Calculations on an O atom (bonded to 1 In and 2 Ga; 3.77 Å from the defect) at interstitial H (charge -1; as H on metal; nearest metals Ga at 1.5 Å, Ga at 3.0 Å, Ga at 3.0 Å, Ga at 3.2 Å and Ga at 3.3 Å) in amorphous In-Ga mixed oxide with a molar In-to-Ga ratio of 1:5 with r²SCAN (remark: such values missed their lab check; a learned potential made the glass; usually not the lowest form at this charge) yield a ¹⁷O C_Q of 5.23 MHz and a quadrupolar asymmetry parameter η_Q of 0.28.